hexagonal tungsten molybdenum selenide (WMo3Se8) in P-6m2, #187, scandium atom occupying a molybdenum lattice site (Sc(Mo)) (site 2 of 2), 1 in every 9 substituted; PBE+D3(BJ) (remark: doubtful); net spin magnetisation per cell 0.199 μ_B; largest on-site spin moment 0.048 μ_B
rhombohedral Al2PAs in R3m, #160, germanium atom occupying an aluminum lattice site (Ge(Al)) (next to 1 As and 3 P), 1 in every 14 substituted; MS2; net spin magnetisation per cell 1 μ_B; largest on-site spin moment 0.133 μ_B